Calculations on tantalum nickel sulfide (Ta2Ni3S8) in Pbam, #55 with DFT-r2SCAN yield a mean Ni on-site force constant of 210 N/m, a mean Ta on-site force constant of 331 N/m and a mean S on-site force constant of 179 N/m.
With DFT-r2SCAN, we obtain for iron aluminum silicide (Fe3Al2Si4) in Cmcm, #63 a mean Fe on-site force constant of 250 N/m, a mean Al on-site force constant of 167 N/m and a mean Si on-site force constant of 200 N/m.
With r2SCAN+rVV10, we obtain for Ba2GeTe2Se2 in P21/m, #11 a mean Ba on-site force constant of 55 N/m, a mean Ge on-site force constant of 195 N/m, a mean Te on-site force constant of 69 N/m and a mean Se on-site force constant of 103 N/m.
With DFT-r2SCAN, we obtain for magnesium zinc oxide (Mg4ZnO5) in C2/m, #12 a mean Mg on-site force constant of 187 N/m, a mean Zn on-site force constant of 149 N/m and a mean O on-site force constant of 189 N/m.
With r2SCAN+rVV10, we obtain for GaGeSe in R-3m, #166 a mean Ga on-site force constant of 143 N/m, a mean Ge on-site force constant of 217 N/m and a mean Se on-site force constant of 116 N/m.
Calculations on indium aluminum antimonide (InAlSb2) in R3m, #160 with r2SCAN+rVV10 yield a mean In on-site force constant of 124 N/m, a mean Al on-site force constant of 119 N/m and a mean Sb on-site force constant of 139 N/m.
Calculations on Zn2(BO3)(OH) in P21, #4 with DFT-r2SCAN yield a mean Zn on-site force constant of 198 N/m, a mean H on-site force constant of 263 N/m, a mean B on-site force constant of 631 N/m and a mean O on-site force constant of 360 N/m.
With DFT-r2SCAN, we obtain for barium ruthenium oxide (Ba3Ru2O9) in R-3c, #167 a mean Ba on-site force constant of 74 N/m, a mean Ru on-site force constant of 572 N/m and a mean O on-site force constant of 160 N/m.
Calculations on IrPS in P213 with DFT-r2SCAN yield a mean Ir on-site force constant of 368 N/m, a mean P on-site force constant of 300 N/m and a mean S on-site force constant of 255 N/m.
Calculations on indium tungsten oxide (InWO4) in P21/c, #14 with r2SCAN+U yield a mean In on-site force constant of 256 N/m, a mean W on-site force constant of 500 N/m and a mean O on-site force constant of 215 N/m.
Calculations on Bi4Te3S3 in R3m with r2SCAN+rVV10 yield a mean Bi on-site force constant of 86 N/m, a mean Te on-site force constant of 86 N/m and a mean S on-site force constant of 59 N/m.
With r2SCAN+rVV10, we obtain for B1 scandium monoantimonide a mean Sc on-site force constant of 100 N/m and a mean Sb on-site force constant of 120 N/m.
Calculations on rosiaite-type lead metaantimonate with DFT-r2SCAN yield a mean Pb on-site force constant of 71 N/m, a mean Sb on-site force constant of 580 N/m and a mean O on-site force constant of 222 N/m.
With r2SCAN+rVV10, we obtain for Rb2SiS3 in C2/m, #12 a mean Rb on-site force constant of 30 N/m, a mean Si on-site force constant of 309 N/m and a mean S on-site force constant of 135 N/m.
Calculations on Sr3TiGe2O9 in P-3m1, #164 with DFT-r2SCAN yield a mean Sr on-site force constant of 124 N/m, a mean Ti on-site force constant of 347 N/m, a mean Ge on-site force constant of 378 N/m and a mean O on-site force constant of 195 N/m.
Calculations on Ca(SCN)2·4H2O in P3221, #154 with r2SCAN+rVV10 yield a mean Ca on-site force constant of 124 N/m, a mean C on-site force constant of 774 N/m, a mean O on-site force constant of 563 N/m, a mean N on-site force constant of 618 N/m, a mean H on-site force constant of 268 N/m and a mean S on-site force constant of 217 N/m.
Calculations on full-Heusler YPd2Pb with DFT-r2SCAN yield a mean Y on-site force constant of 105 N/m, a mean Pd on-site force constant of 36 N/m and a mean Pb on-site force constant of 92 N/m.
Calculations on Mn2GeSe4 in I-42m, #121 with r2SCAN+rVV10 yield a mean Mn on-site force constant of 108 N/m, a mean Ge on-site force constant of 208 N/m and a mean Se on-site force constant of 122 N/m.
Calculations on La2Rh3Sn5 intermetallic in Ibam, #72 with DFT-r2SCAN yield a mean La on-site force constant of 80 N/m, a mean Rh on-site force constant of 131 N/m and a mean Sn on-site force constant of 135 N/m.
Calculations on Pr(SO4)(OH) in P21/c, #14 with DFT-r2SCAN yield a mean Pr on-site force constant of 205 N/m, a mean H on-site force constant of 277 N/m, a mean S on-site force constant of 1249 N/m and a mean O on-site force constant of 368 N/m.
Calculations on 6H-barium ruthenium trioxide in P63/mmc, #194 with DFT-r2SCAN yield a mean Ba on-site force constant of 88 N/m, a mean Ru on-site force constant of 409 N/m and a mean O on-site force constant of 150 N/m.
Calculations on CsCl-type ScCd with DFT-r2SCAN yield a mean Sc on-site force constant of 83 N/m and a mean Cd on-site force constant of 62 N/m.
With r2SCAN+rVV10, we obtain for C8H16Au2N8Zn in C2/m, #12 a mean Zn on-site force constant of 129 N/m, a mean Au on-site force constant of 204 N/m, a mean C on-site force constant of 776 N/m, a mean N on-site force constant of 701 N/m and a mean H on-site force constant of 251 N/m.
With r2SCAN+U, we obtain for GaCrGeO6 in P42nm a mean Ga on-site force constant of 252 N/m, a mean Cr on-site force constant of 396 N/m, a mean Ge on-site force constant of 339 N/m and a mean O on-site force constant of 248 N/m.